Simulation summary

r2SCAN+rVV10 predicts that Ir₃Ru₂NiBa₃Sb₅As (P1) (remark: doubtful: it includes the strain energy of another functional's geometry) has an energy of mixing from Ba3NiRu2Ir3As6 and Ba3NiRu2Ir3Sb6 in the F222 structure of 4.612 meV/atom.
HSE06 hybrid DFT predicts that Ba3NiRu2Ir3Sb4As2 (C2) (remark: doubtful: it includes the strain energy of another functional's geometry) has an energy of mixing from Ba3NiRu2Ir3As6 and Ba3NiRu2Ir3Sb6 in the F222 structure of 10.18 meV/atom.